Simulation summary

Q: What does r²SCAN on HSE06 geometries give for O on N's site next to interstitial H in BN (space group F-43m) (charge +1, spin 1/2, about C3v symmetry, nucleus: B with 4 N at 1.54 to 1.57 Å, 3.32 Å from the atom with the most spin, mean of 3 alike) (remark: this charge is never the stable one)?
A: The ¹¹B nuclear quadrupole coupling eQV_zz/h is -0.32 MHz and the site spin magnetisation (Voronoi-cell integration) is 0.017 electrons.